Calculated properties

compound, system, functional, remark, result
interstitial H in amorphous In-Ga-O with an In/Ga atomic ratio of 1/5, 180-atom model no. 3, DD-PBE0 + transition-state theory with r²SCAN prefactors, "a learned potential made the glass; the activation energy is too high, to judge by measurements; the highest saddle's energy is only estimated", "Arrhenius Ea of defect diffusivity D, charge +1, 100–400 °C 1.71 eV; log10 of the diffusion pre-exponential factor D0 in cm²/s, charge state +1, 100 to 400 °C -0.2"
interstitial H in amorphous In-Zn-O with an In/Zn atomic ratio of 1/3, mean over samples, HISS + transition-state theory with r²SCAN prefactors, "a learned potential made the glass; the activation energy is too high, to judge by measurements", "Arrhenius Ea of defect diffusivity D, charge +1, 100–400 °C 1.36 eV"
interstitial H in amorphous Ga-Zn oxide (Ga:Zn = 1:2), 156-atom sample no. 5, HSE06 + transition-state theory with r²SCAN prefactors, "a learned potential made the glass; the activation energy is too high, to judge by measurements", "Arrhenius Ea of defect diffusivity D, charge +1, 100–400 °C 1.37 eV; log10 of the diffusion pre-exponential factor D0 in cm²/s, charge state +1, 100 to 400 °C -1.8"
an O vacancy in amorphous In-Ga-Zn oxide (In:Ga:Zn = 1:2:1), 171-atom sample no. 1, r²SCAN + transition-state theory, a learned potential made the glass; not checked against measurements, "Arrhenius Ea of defect diffusivity D, charge +2, 100–400 °C 1.63 eV; log10 of the diffusion pre-exponential factor D0 in cm²/s, charge state +2, 100 to 400 °C -0.1"
"H_i defect in amorphous In-Ga-Zn oxide, cation ratio In:Ga:Zn = 1:1:2", 162-atom model no. 8, DD-PBE0 + transition-state theory with r²SCAN prefactors, "a learned potential made the glass; the activation energy is too high, to judge by measurements", "Arrhenius Ea of defect diffusivity D, charge +1, 100–400 °C 1.05 eV; log10 of the diffusion pre-exponential factor D0 in cm²/s, charge state +1, 100 to 400 °C -2.1"
interstitial H in amorphous In-Ga-O with an In/Ga atomic ratio of 1/2, 180-atom model no. 8, r²SCAN + transition-state theory, "a learned potential made the glass; the activation energy is too high, to judge by measurements", "Arrhenius Ea of defect diffusivity D, charge +1, 100–400 °C 1.60 eV; log10 of the diffusion pre-exponential factor D0 in cm²/s, charge state +1, 100 to 400 °C -1.0"
"H_i defect in amorphous In-Ga-Zn oxide, cation ratio In:Ga:Zn = 10:1:1", 177-atom model no. 1, HSE06 + transition-state theory with r²SCAN prefactors, "a learned potential made the glass; the activation energy is too high, to judge by measurements", "Arrhenius Ea of defect diffusivity D, charge +1, 100–400 °C 1.71 eV; log10 of the diffusion pre-exponential factor D0 in cm²/s, charge state +1, 100 to 400 °C -0.5"
an O vacancy in amorphous InGaZnO4 of low density (4.75 g/cm³), 168-atom sample no. 6, DD-PBE0 + transition-state theory with r²SCAN prefactors, a learned potential made the glass; not checked against measurements, "Arrhenius Ea of defect diffusivity D, charge +2, 100–400 °C 1.97 eV; log10 of the diffusion pre-exponential factor D0 in cm²/s, charge state +2, 100 to 400 °C -0.4"
oxygen vacancy in amorphous indium–gallium–zinc oxide (In:Ga:Zn atomic ratio 3:2:1), 174-atom model no. 6, HSE06 + transition-state theory with r²SCAN prefactors, a learned potential made the glass; not checked against measurements, "Arrhenius Ea of defect diffusivity D, charge +2, 100–400 °C 1.49 eV; log10 of the diffusion pre-exponential factor D0 in cm²/s, charge state +2, 100 to 400 °C 0.8"
oxygen vacancy in amorphous indium–gallium–zinc oxide (In:Ga:Zn atomic ratio 1:1:4), 156-atom model no. 6, r²SCAN + transition-state theory, a learned potential made the glass; not checked against measurements; corrected for the glass's own relaxation, "Arrhenius Ea of defect diffusivity D, charge +2, 100–400 °C 1.48 eV; log10 of the diffusion pre-exponential factor D0 in cm²/s, charge state +2, 100 to 400 °C -1.8"
oxygen vacancy in amorphous indium–gallium–zinc oxide (In:Ga:Zn atomic ratio 1:3:6), mean over samples, HSE06 (relaxed in HSE06) + transition-state theory with r²SCAN prefactors, a learned potential made the glass; not checked against measurements, "Arrhenius Ea of defect diffusivity D, charge +2, 100–400 °C 1.51 eV"
interstitial H in amorphous In-Ga-Zn oxide (In:Ga:Zn = 2:1:1), 171-atom sample no. 4, HSE06 + transition-state theory with r²SCAN prefactors, "a learned potential made the glass; the activation energy is too high, to judge by measurements", "Arrhenius Ea of defect diffusivity D, charge +1, 100–400 °C 0.98 eV; log10 of the diffusion pre-exponential factor D0 in cm²/s, charge state +1, 100 to 400 °C -3.0"
interstitial H in amorphous In-Zn-O with an In/Zn atomic ratio of 2/1, mean over samples, HISS + transition-state theory with r²SCAN prefactors, "a learned potential made the glass; the activation energy is too high, to judge by measurements", "Arrhenius Ea of defect diffusivity D, charge +1, 100–400 °C 1.39 eV"
oxygen vacancy point defect in non-crystalline In2O3, 180-atom model no. 4, r²SCAN + transition-state theory, a learned potential made the glass; not checked against measurements, "Arrhenius Ea of defect diffusivity D, charge +2, 100–400 °C 0.87 eV; log10 of the diffusion pre-exponential factor D0 in cm²/s, charge state +2, 100 to 400 °C -1.9"
oxygen vacancy in amorphous indium–gallium–zinc oxide (In:Ga:Zn atomic ratio 2:1:3), 162-atom model no. 1, HSE06 + transition-state theory with r²SCAN prefactors, a learned potential made the glass; not checked against measurements; corrected for the glass's own relaxation, "Arrhenius Ea of defect diffusivity D, charge +2, 100–400 °C 1.77 eV; log10 of the diffusion pre-exponential factor D0 in cm²/s, charge state +2, 100 to 400 °C -1.8"
an O vacancy in amorphous Ga2O3, mean over samples, HSE06 + transition-state theory with r²SCAN prefactors, a learned potential made the glass; not checked against measurements, "Arrhenius Ea of defect diffusivity D, charge +2, 100–400 °C 1.69 eV"